DFT results

Task: estimate the PET-MAD-S 1.6 (machine-learned potential) result for PbSiGe2 (R3m).
Answer: shear modulus (Hill average) 28.08 GPa, Young's modulus (Hill average) 72.07 GPa, elastic constant C11 92.91 GPa, elastic constant C12 35.79 GPa, elastic constant C13 33.20 GPa and elastic constant C33 109.9 GPa

Task: estimate the DFT (PBE) result for a (1 1 0)-oriented surface of PtNiSi (F-43m) (9.8-Å-thick slab).
Answer: surface energy 1.43 J/m²

Q: What does DFT (PBE) give for Sc2BiAlO6 (R-3)?
A: The mean electron effective mass is 1.67 electron masses.

Q: What does DFT (PBE) give for the (100) surface of CsLiTeO4 (I-4) (12.1 Å film)?
A: The ionization potential is 6.65 eV.

Task: estimate the DFT (PBEsol) result for Ti2TaWN2 (P4mm).
Answer: formation energy -0.66 eV per atom

Q: What does DFT (PBE) give for SrMgC2O6 (Pmc2_1)?
A: The formation energy is -2.11 eV per atom.

Task: estimate the DFT (PBE) result for a (1 1 1)-oriented surface of L12 AuPd3 (6.8-Å-thick slab).
Answer: density of states within about 0.2 eV of the Fermi level 1.552 states/eV per atom

Task: estimate the MACE-MPA-0+D3(BJ) (machine-learned potential) result for a (11-20)-oriented surface of In5P2As3 (R3m) (6.4-Å-thick slab).
Answer: surface energy 0.71 J/m²

Task: estimate the DFT (r2SCAN) result for a (1 1 1)-oriented surface of Pt3Hg (Pm-3m) (6.9-Å-thick slab).
Answer: surface energy 1.15 J/m²

Q: What does DFT (PBE) give for a neutral Li monovacancy in LiF (I4/mmm) (32-atom simulation cell, +0.5% equibiaxial strain parallel to (001))?
A: The mean outward shift of the defect site's first shell of neighbours is 0.100 Å and the largest shift of a host atom is 0.102 Å.

Task: estimate the HSEsol result for a sheet of GePtS2Se2 (P2/m) (2 layers).
Answer: calculated smallest direct gap 1.787 eV

Q: What does DFT (PBEsol) give for TaNbRu2 (P4/mmm)?
A: The volume is 15.6 Å³ per atom.